First-principles data

BiSnCl5 (space group Cc)
functional: r2SCAN+rVV10
average volume per atom: 26.0 A^3/atom

K8SrCaW4ReO20(AsO4) (space group P1)
functional: r2SCAN meta-GGA
average volume per atom: 18.8 A^3/atom